We ran CCSD(T)//ωB97X-D3(BJ) on the gas-phase ion-pair formation e⁻ + GaH(OH2) → GaH⁻ + H2O⁺ + e⁻ (remark: not checked against measurements) and found that its thermochemical onset at 0 K is 12.66 eV.
When the gas-phase dissociative electron attachment e⁻ + SiF(OMe)3 → SiF(OMe)2 + OCH3⁻ is calculated with r²SCAN-D4//ωB97X-D3(BJ) (remark: not checked against measurements), the thermochemical onset at 0 K is 3.59 eV.
When the gas-phase dissociative electron attachment e⁻ + Al(OMe)3 → Al(OMe)2⁻ + OCH3 is calculated with B2GP-PLYP-D3(BJ)//ωB97X-D3(BJ) (remark: not checked against measurements), the thermochemical onset at 0 K is 3.52 eV.
We ran r²SCAN-D4//ωB97X-D3(BJ) on the gas-phase dissociative electron attachment e⁻ + HfF4(NHMe2) → HfF3(NHMe2) + F⁻ (remark: not checked against measurements) and found that its thermochemical onset at 0 K is 3.70 eV.
We ran ωB97M-V//ωB97X-D3(BJ) on the dissociative (e,2e) reaction of gas-phase Mo(O)H leading to neutral MoO and the H⁺ ion (remark: not checked against measurements) and found that its thermochemical onset at 0 K is 16.45 eV.
When dissociative electron capture by gaseous FeF(CO)₄ to give Fe(CO)₄⁻ and atomic fluorine is calculated with ωB97M-V//ωB97X-D3(BJ) (remark: not checked against measurements; far from the other functionals), the thermochemical onset at 0 K is 2.04 eV.
We ran ωB97M-V//ωB97X-D3(BJ) on the gas-phase dissociative ionization e⁻ + In(NMe2) → In⁺ + NMe2 + 2 e⁻ (remark: not checked against measurements) and found that its thermochemical onset at 0 K is 8.18 eV.
We ran PBE0-D3(BJ)//ωB97X-D3(BJ) on the gas-phase electron-impact dissociative ionization e + ReF₅ → ReF₄⁺ + F + 2e (remark: not checked against measurements) and found that its thermochemical onset at 0 K is 13.72 eV.